- Mo(110) with half a monolayer of O adsorbed at three-fold hollows in a (2×1) pattern, Si atom (in C8H21N2Si; bonded to H and 2 N, and to O of the surface) of reacted SiH2(NEt2)2 (split into C8H21N2Si (on O) and H (on Mo)), adsorption density 0.55 nm⁻²: RPBE ΔSCF on r²SCAN+rVV10 geometries (remark: not checked against measurements; other products may be lower) core-level Si 2p3/2 binding-energy shift (relative to Si bonded to 2 H and 2 N in gaseous SiH2(NEt2)2, after adding the adsorbate-free surface's work function) 0.11 eV
- amorphous 1:3:6 indium-gallium-zinc oxide, 42 Zn atoms, quenched structure 5, no defects: r²SCAN with semicore states (remark: such values missed their lab check; a learned potential made the glass) all-site mean magnitude of C_Q (eQV_zz/h) for ⁶⁷Zn 21.2 MHz, ⟨abs(C_Q)⟩ of ⁶⁷Zn over the 32 sites with 4 Zn–O bonds each 20.9 MHz, ⟨abs(C_Q)⟩ of ⁶⁷Zn over the 9 sites with 5 Zn–O bonds each 17.7 MHz
- fluorinated β-Ga2O3(010), with 11.6 F per nm², ligand transfer F* + SiF3Cl → Cl* + SiF4, which hands Cl to a top Ga atom (originally bonded to 3 F and 2 O), 1.37 nm² cell: HSE06-D3(BJ)//r²SCAN+rVV10 (remark: not checked against measurements; the surface is metastable, as it has a lower form) energy of the most strongly bound state found relative to the separated reactants -1.54 eV
- platinum dialuminide (PtAl2) (Fm-3m), isolated [110] nanowire with a diameter of 0.56 nm, made, wire stoichiometry Al4Pt2, 6 atoms in the 1D unit cell: RPBE on rescaled r²SCAN geometries (remark: partly reconstructed from the ideal cut) density of states at the Fermi level 0.803 states/(eV atom)